Crystal & Symmetry & Theory & Result & lab value \\
\hline
CoSnBr6 & C2/c & r2SCAN+U+rVV10 & energy above hull (E_hull) 0.0 meV/atom; density 4.73 g/cm³; formation energy with SOC -0.725 eV atom⁻¹ & - \\
ordered In₀.₅Al₀.₅S & #12 & r2SCAN+rVV10 & energy above hull (E_hull) 115 meV/atom; crystal binding energy relative to isolated atoms 4.03 eV atom⁻¹; density 3.43 g/cm³ & - \\
BeZnGe₂As₄ & #82 & r²SCAN & energy above hull (E_hull) 9 meV/atom; crystal binding energy relative to isolated atoms 3.29 eV atom⁻¹; density 5.10 g/cm³ & - \\
chalcopyrite zinc tin arsenide & - & r2SCAN+rVV10 & energy above hull (E_hull) 0.0 meV/atom; crystal binding energy relative to isolated atoms 3.07 eV atom⁻¹; density 5.55 g/cm³; formation energy with SOC -0.247 eV atom⁻¹ & density = 5.53 g/cm³ (chalcopyrite, pycnometric), formation enthalpy = -58.6 kJ/mol \\